Simulation summary

| crystal | symmetry | system | method | volume per atom [Å³ per atom] |
|---|---|---|---|---|
| TiTaMo$_{6}$ | P4/mmm, #123 | under uniaxial strain of +2% in the [100] direction | PBE | 16.1 |
| Ta$_{2}$VC$_{3}$ | Immm, #71 | - | PBEsol | 10.3 |